Simulation summary

## electron-induced dipolar dissociation of gaseous MoSCl<sub>3</sub> into S⁻ and MoCl<sub>3</sub>⁺
PBE0-D3(BJ)//ωB97X-D3(BJ) results
remark: not checked against measurements
thermochemical threshold at 0 K: 10.86 eV

## gas-phase dissociative ionization e⁻ + GeH3(NEtMe) → GeH3⁺ + NEtMe + 2 e⁻
PBE0-D3(BJ)//ωB97X-D3(BJ) results
remark: not checked against measurements
thermochemical threshold at 0 K: 10.84 eV